1. monoclinic PdPtSi2 in Pm: PET-OMat-S (machine-learned potential) shear modulus (VRH average) 64.38 GPa, Young's modulus E in the Hill approximation 169.9 GPa, maximum zone-centre phonon frequency ω_max of the modelled cell 393.3 cm-1